Simulation summary

[r2SCAN] W3Mo2Cr (Cmmm): plasma frequency = 5.49 eV, rms Fermi velocity = 5.78 ×10⁵ m/s, resistivity times mean free path = 10.3 ×10⁻¹⁶ Ω m², lowest plasma frequency = 5.29 eV, highest plasma frequency = 5.66 eV, resistivity times mean free path along best axis = 9.75 ×10⁻¹⁶ Ω m²